First-principles data

According to DFT (r2SCAN), an O atom (bonded to 3 In; 2.99 Å from the defect) at an O vacancy with one H 3.7 Å away (charge +1; as H on metal; the missing O was bonded to 3 In and 2 Zn; the metals nearest to the vacant site are Zn at 2.2 Å, In at 2.2 Å, In at 2.3 Å, In at 2.5 Å and Zn at 2.5 Å) in amorphous multicomponent oxide with In, Ga and Zn cations in a mole ratio of 2:1:3 (remark: not checked against measurements; a learned potential made the glass; without the cell's charged background, about 0.2 eV higher per unit of positive charge; with the core hole its sign may differ) has an initial-state contribution to the O 1s binding energy shift from the average over O atoms in the defect-free film of -0.21 eV and a defect-induced initial-state shift in the O 1s binding energy of the same atom of 0.03 eV.
At the PBEsol on HSE06 geometries level, Reᵢ in diamond cubic Si (No. 227) (charge 0, spin 1/2, about D2 symmetry, nucleus: Si with 4 Si at 2.35 to 2.36 Å, 4.5 Å from the atom with the most spin, mean of 4 alike, the higher in axial coupling's size of 2 such) (remark: not a gapped ground state in this method) shows a net unpaired spin inside the atomic Voronoi polyhedron of 0.007 electrons.
At the DD-RSH-CAM level, Cuᵢ in alpha-Bi₂Se₃ (remark: a lower state may be missing; this method missed its lab check) shows a maximum stable charge state of 1 e and a lowest charge state that is stable of 0.00 e.
At the HISS level, the V(O)-V(O) associate in HfZrO₄ (No. 7) (first O site with 2 Hf and 1 Zr neighbours (average 2.11 Å), second O site with 2 Hf and 2 Zr neighbours (average 2.19 Å), total moment 0 μB in the +2 charge state and 1 μB in the +1 state) (remark: a lower electronic state was found; such values missed their lab check) shows a structural relaxation energy of the q = +2 state from the atomic positions of the q = +1 state of 1.28 eV, a Huang–Rhys S of the final charge state +2 after a vertical transition at the geometry of charge state +1 of 43, a ħω_eff, charge state q = +2, along the +2/+1 configuration coordinate of 25 meV, a structural relaxation energy of the q = +1 state from the atomic positions of the q = +2 state of 1.30 eV, a Huang–Rhys S of the final charge state +1 after a vertical transition at the geometry of charge state +2 of 43 and a ħω_eff, charge state q = +1, along the +2/+1 configuration coordinate of 26 meV.
According to r2SCAN+rVV10, a surface Ge atom (bonded to 3 Ge, and to O of the adsorbate; level with the adsorbate-free surface's top heavy atom) beside reacted atomic O (turned into OH (with H from the slab, on Ge)) on Ge(100)-(2×1) with two H atoms per dimer, one at each end (surface coverage 0.78 nm⁻²) (remark: other products may be lower) has a shortest Ge–Ge bond length of 2.44 Å, a longest Ge–Ge bond of 2.52 Å and an interatomic distance of the Ge-O bond (substrate to adsorbate) of 1.80 Å.
According to RPBE at r2SCAN's lattice, Si on Al's site next to a vacancy of Al in wurtzite AlN (P63mc) (charge 0, C1 symmetry) has a smallest bond length r(Si–N) at the defect centre of 1.694 Å.
At the PBEsol ΔSCF on r2SCAN+rVV10 geometries level, a C atom (bonded to H and 2 C) of intact adsorbed hexafluoroacetylacetone (enol) on fluorinated wurtzite ZnO(101̄0) slab, 11.9 F per nm² (surface coverage 0.75 nm⁻²) (remark: not checked against measurements; the surface is metastable, as it has a lower form; at best metastable, as a reacted form is lower; a bond of the surface opens; less sure, as electrons probably drifted into a level that the hole pulls down) shows a C 1s binding energy minus that of C attached to H and 2 C in gas-phase hexafluoroacetylacetone of 0.00 eV.
According to r2SCAN+rVV10, a wurtzite-phase Al₀.₆₇Sc₀.₃₃N (0001) layer between two grounded Ti-terminated TiN (111) contacts (8 cation planes thick, ordered alloy with zigzag chains of the rarer cation, rock-salt TiN strained to fit the film, abrupt single-domain model, with W in place of the metal of the electrode's first plane at its top interface, polarized away from the top interface, at the interface that the polarization points toward) (remark: not checked against measurements; the electrode is strained by up to 5.6%; an electrode reconstructed) has an interplanar distance from the film's interfacial cation layer to the nearest electrode plane of 2.58 Å, an electrode rumpling (first atomic layer) of 0.27 Å, a net charge of the nearer electrode half by Bader partitioning, normalised to interface area of 0.31 e/nm², a mean N Bader charge (outermost N sites of the film) of -2.23 e and a largest outward offset of the film's N from its terminal cation layer of -0.50 Å.
At the ωB97X-D3(BJ) level, the gas-phase ligand exchange HfH3(CH3O) + SiH4 → HfH4 + SiH3OCH3 shows a new Hf–H bond length in the first product of 1.85 Å, a Mayer bond order (MBO) of the newly formed Hf–H bond in the first product of 0.96, a partial atomic charge (Hirshfeld) on Hf in product 1 of 0.76 e, a Si-O bond length in the second product (bond formed by the reaction) of 1.65 Å, a Si-O Mayer BO (bond formed, product 2) of 1.13 and a Hirshfeld charge on Si in the second product of 0.38 e.
According to transition-state theory with Eckart tunneling on ωB97M-V//ωB97X-D3(BJ), the gas-phase reaction Ni(CH₂CHCH₂)₂ + HBr → Ni(CH₂CHCH₂)Br + CH₃CHCH₂ (remark: this method missed its lab check on rates) has a decadic logarithm of the reaction rate constant in cm³ per molecule per second at 100 °C in the high-pressure limit of -17.1, a decadic logarithm of the reaction rate constant in cm³ per molecule per second at 200 °C in the high-pressure limit of -16.2, a decadic logarithm of the reaction rate constant in cm³ per molecule per second at 300 °C in the high-pressure limit of -15.6 and a decadic logarithm of the reaction rate constant in cm³ per molecule per second at 400 °C in the high-pressure limit of -15.2.
At the LAK on r2SCAN geometries level, an O atom (bonded to 2 In and 2 Ga at 1.91 to 2.41 Å) in amorphous multicomponent oxide with In, Ga and Zn cations in a mole ratio of 3:2:1 (quenched, defect-free, sample ID 8) (remark: such values missed their lab check; a learned potential made the glass) shows a ¹⁷O QCC (C_Q) of 2.89 MHz.
At the HSE06 on r2SCAN+rVV10 geometries level, antipolar orthorhombic Pbca Hf₀.₂₅Zr₀.₇₅O₂ with a strontium cation fraction of 6.25% and a compensating oxygen-vacancy concentration of 3.12% of O sites (fully relaxed, single Zr₂₃Hf₇Sr₂O₆₂ SQS) (remark: not checked against measurements) shows a ΔE vs. Pca2_1 of -15.5 meV per formula unit.
According to HSE06-D3(BJ)//r2SCAN+rVV10, a neutral S atom on As's site in InAs(110) surface without adsorbates (1.57 nm² supercell) (remark: r2SCAN+rVV10 missed its lab check; its electronic state is in doubt; may include the trapping of the dopant's carrier) has a segregation energy from the 6th layer to the outermost layer, negative when segregation is favoured of -0.75 eV, a total-energy difference E_2nd layer − E_6th layer of -0.28 eV, an E_seg (layer 6 → layer 3), negative if favorable of -0.02 eV and an E_seg(6→4), negative = favourable of -0.03 eV.
At the PBE0-D3(BJ)//ωB97X-D3(BJ) level, gaseous Co(NH2)2Cl2 (remark: a ground state's spin is unsure) shows an energy of the quartet relative to the sextet of 11.7 kJ/mol and an energy of the doublet relative to the sextet of 36.5 kJ/mol.
According to r2SCAN on r2SCAN+rVV10 geometries, a Sb atom (in C5H14OSbSiTe; bonded to O and Te, and to O of the surface) of the adsorbed product of the step O-Sb(OEt)2* + Te(SiMe3)2 → O-Sb(OEt)(Te(SiMe3))* + SiMe3(OEt) (earlier: Sb(OEt)3 binds at O-H and loses OEt as EtOH) on silanol-terminated SiO₂ (α-cristobalite, (101) face) with 4.9 single ≡Si–OH sites per nm² (surface coverage 0.61 nm⁻²) (remark: the product may have lower forms) has a ground-state partial charge on Sb from Bader analysis of 1.50 e.
At the PBEsol on rescaled r2SCAN geometries level, (111) cleavage through a layer of substitutional Zr on Ir sites in cubic Ir (No. 225) (3.91 Zr atoms/nm² (1 per 4 primitive surface cells), charge-neutral supercell, cleaved between atomic layers 2.22 Å apart) (remark: not checked against measurements) shows a relaxed cleavage energy (sum over both faces) of 5.10 J m-2.